Computed values

Sr<sub>2</sub>Fe<sub>2</sub>OSe<sub>2</sub>F<sub>2</sub> in I4/mmm, #139 by r2SCAN and HSE06 -> strongest infrared line 416 cm-1, strongest infrared line's intensity 1730 km/mol, total infrared intensity 4024 km/mol, highest polar longitudinal frequency 494 cm-1
ZrTe<sub>5</sub> in Cm, #8 by r2SCAN+rVV10 and r2SCAN -> strongest infrared line 30 cm-1, strongest infrared line's intensity 469 km/mol, total infrared intensity 1941 km/mol, highest polar longitudinal frequency 223 cm-1
ilmenite-type LiAsO<sub>3</sub> by r2SCAN meta-GGA -> strongest infrared line 376 cm-1, strongest infrared line's intensity 1246 km/mol, total infrared intensity 3208 km/mol, highest polar longitudinal frequency 779 cm-1
α-KGdW<sub>2</sub>O<sub>8</sub> by r2SCAN and HSE06 -> strongest infrared line 603 cm-1, strongest infrared line's intensity 1935 km/mol, total infrared intensity 11392 km/mol, highest polar longitudinal frequency 945 cm-1
Ca<sub>5</sub>Ga<sub>6</sub>O<sub>14</sub> in Cmc2<sub>1</sub>, #36 by r2SCAN meta-GGA -> strongest infrared line 347 cm-1, strongest infrared line's intensity 793 km/mol, total infrared intensity 14309 km/mol, highest polar longitudinal frequency 801 cm-1
MnGa<sub>2</sub>MoO<sub>6</sub> in C2/c, #15 by r2SCAN+U and HSE06 -> strongest infrared line 602 cm-1, strongest infrared line's intensity 1797 km/mol, total infrared intensity 8164 km/mol, highest polar longitudinal frequency 800 cm-1
BaMgO<sub>2</sub> in P4/nmm, #129 by r2SCAN meta-GGA -> strongest infrared line 439 cm-1, strongest infrared line's intensity 868 km/mol, total infrared intensity 2533 km/mol, highest polar longitudinal frequency 582 cm-1
PdBr<sub>2</sub> in C2/c, #15 by r2SCAN+rVV10 and r2SCAN -> strongest infrared line 238 cm-1, strongest infrared line's intensity 54.0 km/mol, total infrared intensity 77.9 km/mol, highest polar longitudinal frequency 264 cm-1
YCuO<sub>3</sub> in Pbcm, #57 by r2SCAN meta-GGA -> strongest infrared line 613 cm-1, strongest infrared line's intensity 937 km/mol, total infrared intensity 2975 km/mol, highest polar longitudinal frequency 711 cm-1
LaV<sub>3</sub>O<sub>9</sub> in P2<sub>1</sub>/m, #11 by r2SCAN meta-GGA -> strongest infrared line 616 cm-1, strongest infrared line's intensity 2284 km/mol, total infrared intensity 12988 km/mol, highest polar longitudinal frequency 1033 cm-1
YAg(CO3)2 in C2/c by r2SCAN meta-GGA -> strongest infrared line 1360 cm-1, strongest infrared line's intensity 2820 km/mol, total infrared intensity 8215 km/mol, highest polar longitudinal frequency 1631 cm-1
AlSiO<sub>3</sub> in P-31m, #162 by r2SCAN meta-GGA -> strongest infrared line 807 cm-1, strongest infrared line's intensity 1499 km/mol, total infrared intensity 4010 km/mol, highest polar longitudinal frequency 997 cm-1
BaZn<sub>2</sub>(BO<sub>3</sub>)<sub>2</sub> in P-1, #2 by r2SCAN meta-GGA -> strongest infrared line 1288 cm-1, strongest infrared line's intensity 2908 km/mol, total infrared intensity 7592 km/mol, highest polar longitudinal frequency 1413 cm-1
Ba2Y(CO3)2F3 in Pbcn by r2SCAN meta-GGA -> strongest infrared line 1516 cm-1, strongest infrared line's intensity 2140 km/mol, total infrared intensity 8168 km/mol, highest polar longitudinal frequency 1588 cm-1
BiS<sub>2</sub> in C2/m, #12 by r2SCAN+rVV10 and r2SCAN -> strongest infrared line 75 cm-1, strongest infrared line's intensity 671 km/mol, total infrared intensity 1807 km/mol, highest polar longitudinal frequency 299 cm-1
MgPd<sub>3</sub>O<sub>6</sub> in Cmmm, #65 by r2SCAN meta-GGA -> strongest infrared line 601 cm-1, strongest infrared line's intensity 2105 km/mol, total infrared intensity 4760 km/mol, highest polar longitudinal frequency 731 cm-1
CuScTe<sub>2</sub> in C2/m, #12 by r2SCAN+rVV10 and r2SCAN -> strongest infrared line 176 cm-1, strongest infrared line's intensity 511 km/mol, total infrared intensity 1303 km/mol, highest polar longitudinal frequency 253 cm-1
CaMn<sub>2</sub>(P<sub>2</sub>O<sub>7</sub>)<sub>2</sub> in P1, #1 by r2SCAN+U and HSE06 -> strongest infrared line 996 cm-1, strongest infrared line's intensity 3014 km/mol, total infrared intensity 19229 km/mol, highest polar longitudinal frequency 1298 cm-1
Hf<sub>2</sub>Pd<sub>2</sub>AlSb in I-42d, #122 by r2SCAN meta-GGA -> strongest infrared line 188 cm-1, strongest infrared line's intensity 241 km/mol, total infrared intensity 1058 km/mol, highest polar longitudinal frequency 283 cm-1
rock-salt LiBr in Fm-3m, #225 by r2SCAN meta-GGA -> strongest infrared line 158 cm-1, strongest infrared line's intensity 683 km/mol, total infrared intensity 683 km/mol, highest polar longitudinal frequency 335 cm-1; vs experiment: zone-centre LO phonon 325 cm⁻¹ (NaCl type, infrared reflectivity oscillator fit)
Ba<sub>2</sub>Ca<sub>2</sub>As<sub>2</sub>O in I4/mmm, #139 by r2SCAN+rVV10 and r2SCAN -> strongest infrared line 335 cm-1, strongest infrared line's intensity 1361 km/mol, total infrared intensity 3675 km/mol, highest polar longitudinal frequency 375 cm-1
Ca<sub>2</sub>CdTeO<sub>6</sub> in P2<sub>1</sub>/c, #14 by r2SCAN meta-GGA -> strongest infrared line 411 cm-1, strongest infrared line's intensity 1021 km/mol, total infrared intensity 6630 km/mol, highest polar longitudinal frequency 728 cm-1
YCrO<sub>3</sub> in Pnma, #62 by r2SCAN+U and HSE06 -> strongest infrared line 466 cm-1, strongest infrared line's intensity 661 km/mol, total infrared intensity 4579 km/mol, highest polar longitudinal frequency 730 cm-1
Pb2SiS4 in P21/c by r2SCAN meta-GGA -> strongest infrared line 502 cm-1, strongest infrared line's intensity 398 km/mol, total infrared intensity 3208 km/mol, highest polar longitudinal frequency 551 cm-1